DFT results

| Formula | Symmetry | System | Method | Remark | Result | measured |
|---|---|---|---|---|---|---|
| stannite-type Cu2SiTe4Zn | - | - | DFT (LDA) | - | theoretical energy band gap 0.2 eV | band gap = 1.47 eV (stannite, 300 K, direct) |
| Ag3Mn | No. 221 | - | SCAN+rVV10 | not the ground state | electronic density of states near the Fermi level (within about 0.2 eV) 0.379 states/eV per atom; mean carrier speed at the Fermi energy 9.067 10⁵ m/s; spin polarization near the Fermi level -29.41 %; largest single-site spin moment (m_max) 4.307 μ_B | - |
| FeMnO7Sr3 | No. 63 | - | DFT-r2SCAN | not the ground state | magnetic moment per atom 0.6 μ_B/atom | - |
| CrHfIr6 | No. 123 | - | PBEsol+DMFT | - | largest local d moment surviving at long times in the paramagnet 0.571 μ_B; maximum equal-time d-shell moment 2.122 μ_B; quasiparticle mass renormalisation 1.203 | - |
| Nb4O12PbSr | No. 10 | - | DFT-PBEsol | - | atomic volume 13 Å³ per atom | - |
| Sr2Ca2Sb2Se | I4/mmm | - | DFT-HSE06 | - | theoretical energy band gap 1.3 eV | - |
| Al2LuO6Y | No. 164 | -1% [1-100] uniaxial strain | DFT-HSE06 | - | theoretical energy band gap 5.3 eV | - |
| Mg2GeS4 | P-3m1 | on the lattice of Mg2SiS4 | DFT-r2SCAN | - | average nearest-neighbor distance ⟨d_NN⟩ 2.302 Å; mean bond length between the Ge site and its 4 nearest neighbours 2.217 Å | - |
| GaGdRh | No. 189 | in the unit cell of LaRhGa | LDA+U+SOC | - | magnetic moment per atom 2.4 μ_B/atom | - |
| BaMnO6Os | No. 149 | -4.5% (0001) biaxial strain, out-of-plane dimension fixed | DFT-r2SCAN | - | largest single-site spin moment (m_max) 2.770 μ_B; ΔE vs. the undeformed cell 62.62 meV/atom; average in-plane normal stress (+ tensile, − compressive) -16.38 GPa | - |
| ordered MnSe0.2Te0.8 | No. 119 | ferromagnetic order | mBEEF | doubtful: it includes the strain energy of another functional's geometry | formation energy per atom -0.5 eV per atom | - |
| Ag3Cd | No. 63 | - | SOGGA | - | formation energy per atom 0.0 eV per atom | - |
| BrClI2N4Zr4 | No. 40 | - | r2SCAN+D3(BJ) | - | effective mass of electrons 0.49 mₑ | - |
| ordered Sn0.5Ge2.5N4 | No. 216 | - | DD-PBE0 | - | theoretical energy band gap 3.1 eV | - |
| PdAu2F5 | C2/m | - | PBEsol+DMFT | - | largest local d moment surviving at long times in the paramagnet 1.735 μ_B; maximum equal-time d-shell moment 1.808 μ_B | - |
| Ba2LiO6Ru | No. 139 | in the unit cell of LiSr2RuO6 | DFT-PBEsol | - | electronic density of states near the Fermi level (within about 0.2 eV) 0.477 states/eV per atom; G_Hill 68.18 GPa; isotropic Young's modulus in the Voigt–Reuss–Hill (VRH) scheme 177.0 GPa; Poisson's ratio (Voigt–Reuss–Hill average) 0.298; polycrystalline longitudinal sound velocity 5.897 km s⁻¹; shear sound speed (polycrystalline) 3.164 km s⁻¹ | - |
| AlAs2In2N | No. 164 | - | r2SCAN+D3(BJ) | - | electronic density of states near the Fermi level (within about 0.2 eV) 0.310 states/eV per atom | - |
| Al4As3In2Sb3 | No. 156 | - | vdW-DF2 | - | theoretical energy band gap 0.0 eV | - |
| AgInSe2 (silver indium selenide) | No. 166 | +2% [11-20] uniaxial strain | DFT (LDA) | - | electronic density of states near the Fermi level (within about 0.2 eV) 0.335 states/eV per atom; mean carrier speed at the Fermi energy 4.166 10⁵ m/s | - |
| HfZnZr4 | No. 123 | - | PET-OMat-S (machine-learned potential) | - | bulk elastic modulus 90 GPa | - |
| PtS6Te2 | No. 12 | +1.5% [010] uniaxial strain | HSE06+D3 | - | theoretical energy band gap 1.3 eV | - |
| As3In7N3Sb | No. 44 | - | DFT (LDA) | doubtful: it includes the strain energy of another functional's geometry | formation energy per atom -0.1 eV per atom | - |
| Ag2MgSnSTe3 | Cc | - | DFT-HSE06 | - | theoretical minimum direct band gap 0.860 eV | - |
| Au5Cu4Pd | No. 65 | - | DFT-r2SCAN | - | Debye temperature from elastic constants 223.3 K | - |